crystal; symmetry; case; theory; remark; result
Sr3CaSe8; P2; +0.8% uniaxial strain along [001]; DFT-r2SCAN; -; min. optical phonon freq. at Γ (imag. as negative) 53.29 1/cm
LuAl; Pm-3m; -1.6% uniaxial strain along [001]; DFT-r2SCAN; -; "D_calc 7.896 g/cc; average nearest-neighbour interatomic distance 3.022 angstrom; distance from aluminum to the closest atom in its first coordination shell 3.022 angstrom; longest Al–neighbour distance in the first coordination sphere 3.022 angstrom"
rhombohedral Al3PO7; R3m, No. 160; -; DFT-PBEsol; -; "second-order elastic constant C13 120.2 GPa; second-order elastic constant C33 324.7 GPa; second-order elastic constant C44 88.81 GPa; Poisson's ratio (Voigt–Reuss–Hill average) 0.287; longitudinal sound velocity vl (polycrystalline) 9.439 km/s; polycrystalline transverse sound velocity 5.156 km/s"
tetragonal LiCu2Sb2 (lithium copper antimonide); I4/mmm, No. 139; -; DFT-r2SCAN; -; "D_calc 6.004 g/cc; average nearest-neighbour interatomic distance 2.736 angstrom; a-axis length 4.280 angstrom; cell length c 11.40 angstrom; average Sb-site bond length (5 nearest neighbors) 2.628 angstrom"
tetragonal Ge2Si; I41/amd, No. 141; -; DFT-r2SCAN; -; "a-axis length 3.952 angstrom; cell length c 16.75 angstrom; D_calc 4.401 g/cc; average nearest-neighbour interatomic distance 2.405 angstrom"
rhombohedral Na2AgTlCl6 (sodium silver thallium chloride); R3, No. 146; -; HISS; -; electron effective mass m* 0.56 m_e
SrYAgTe3; Cmcm; on the lattice of BaYAgTe3; DFT-HSE06; -; computed energy gap 1.54 eV
tetragonal BaHfN2 (barium hafnium nitride); P4/nmm, No. 129; -; DFT (LDA); doubtful; "mean clamped-ion dielectric constant 7.625; direction-averaged n(0) 2.761"